Computed values

Within r2SCAN, Sr2GeC3H2 (R-3m) is found to have a formation energy of -0.38 eV/atom.
trirutile-type Al2TeO6 was studied in r2SCAN, where its density equals 5.32 g/cm³, its energy above competing phases equals -128 meV/atom and its cohesive energy equals 5.32 eV/atom.
Li2TiZn3 (P4/mmm) was studied in PBEsol, where its logarithmic mean energy of the phonons that couple equals 16.0 meV, its London penetration depth without defects equals 44 nm, its coherence length without defects equals 1102 nm and its product of λ and the phonons' mean square energy equals 207 meV².
NaYCl4 (P2/c) was studied in r²SCAN+rVV10, where its density equals 2.63 g/cm³, its energy above competing phases equals 9 meV/atom and its cohesive energy equals 4.30 eV/atom.
InSBr (Pmmn) was studied in an independent-particle absorption spectrum (r²SCAN+rVV10, shifted to HSE06's gap), where its birefringence at 589 nm equals 0.163, its refractive index at 589 nm equals 2.44 and its calculated height of the onset of absorption above the band gap equals 0.50 eV.
ZnTi3N2 (P-3m1) was studied in r2SCAN, where its magnetic moment equals 0.00 μB/atom.
Within r2SCAN, PtZr2N2 (I4/mmm) is found to have a formation energy of -1.55 eV/atom.
YNi2P2 (I4/mmm) was studied in r2SCAN, where its volume equals 13.9 Å³/atom.
CaCu3Zn2 (P6/mmm) was studied in PBEsol, where its volume equals 15.3 Å³/atom.
Cs3Zr4Se8 (R-3m) was studied in r²SCAN+rVV10, from the Fermi surface, where its mean plasma frequency equals 2.96 eV.
KBaN (F-43m) was studied in at 0 K, r²SCAN, where its largest clamped Pockels coefficient r equals 27.79 pm/V, its clamped n³r in the best direction equals 589.2 pm/V and its largest clamped n³r over the permittivity along the field equals 31.91 pm/V.
Sc5Re2C7 (Cmmm) was studied in r²SCAN+rVV10, where its density equals 6.68 g/cm³, its energy above competing phases equals -86 meV/atom, its cohesive energy equals 7.13 eV/atom and its states at Fermi level equals 0.18 per eV per atom.